DFT results

Calculations on the (101̄) facet of Pb8 Rh1 Sn7 Te16 [#1] with r2SCAN+rVV10 yield a surface energy of 0.43 J/m².

Calculations on MgGaAlS4 [I-4] with r2SCAN yield a density of 2.67 g/cm³, an energy above competing phases of 8 meV/atom and a cohesive energy of 4.09 eV/atom.

Calculations on a dilute Mo solute in Hf3TiN4 [R-3m] with r2SCAN yield a heat of solution of Mo of 0.59 eV, a heat of solution of Mo at saturation of 0.74 eV and a change of volume by one atom of Mo of -2.1 Å³.

With r2SCAN, we obtain for the (111) facet of Be3 Co1 [#123] a surface energy of 2.23 J/m².

Calculations on La2 Mo1 O5 [#83] with r2SCAN+U yield a volume of 15.3 Å³ per atom.

With r2SCAN, we obtain for Ge2 O6 Pb1 [#162] a density of 7.67 g/cm³, an energy above competing phases of 5 meV/atom and a cohesive energy of 4.61 eV/atom.

With r2SCAN+rVV10, we obtain for Ni1 Ti3 Zn2 [#164] a bulk modulus of 139 GPa.

Calculations on rhombohedral BiAlO₃ with G0W0 with the Wannier-Mott model (from r2SCAN) (remark: with the binding by the Wannier-Mott model) yield a theoretical optical gap by G0W0 and the Bethe-Salpeter equation of 4.19 eV and an energy of the lowest direct exciton by G0W0 and the Bethe-Salpeter equation of 4.26 eV.

Calculations on K1 Mg17 Y1 [#160] with r2SCAN yield a shear modulus of 24 GPa and a Young's modulus of 58 GPa.

Calculations on Mg1 Ni1 Si3 [#65] with r2SCAN yield a density of 3.64 g/cm³, an energy above competing phases of 72 meV/atom, a cohesive energy of 4.27 eV/atom and a states at Fermi level of 0.22 per eV per atom.

With r2SCAN, we obtain for the (001) surface of Hf4ZrC4 [I4/m] a surface energy of 1.86 J/m².

With RPBE, we obtain for the (201) facet of Au1 La2 Rh2 [#127] (remark: on (201), next to La and Rh) a barrier to splitting gaseous N2 in RPBE of 2.48 eV, a transition-state energy for splitting N2 in RPBE of 2.48 eV and an energy of N2's fragments side by side in RPBE of 0.92 eV.

Calculations on the (101̄) facet of Ag1 Li3 Zn1 [#11] with r2SCAN (remark: on (10−1), N next to Li, H to Li and Zn) yield a barrier to splitting adsorbed NH3 in r2SCAN of 0.85 eV, a barrier to splitting gaseous NH3 in r2SCAN of 0.18 eV, an energy of NH3's fragments side by side in r2SCAN of -1.15 eV and a transition-state energy for splitting NH3 in r2SCAN of 0.175 eV.

With a hydrogen-like model (on r2SCAN's band mass), we obtain for the point defect Znᵢ in Ag1 Cu1 Hg1 Se4 Sn1 [#82] (remark: a hydrogen-like estimate) a defect's donor level, below the conduction-band bottom of 0.00 eV and a defect's deepest level, from the nearer band edge of 0.01 eV.

Calculations on the point defect Agᵢ in ordered CuInTe₀.₅S₁.₅ [#5] with a hydrogen-like model (on r2SCAN's band mass) (remark: a hydrogen-like estimate) yield a defect's donor level, below the conduction-band bottom of 0.01 eV and a defect's deepest level, from the nearer band edge of 0.01 eV.

With HSE06+D3, we obtain for Br4 Pt4 Te3 [#2] a theoretical band gap of 1.23 eV.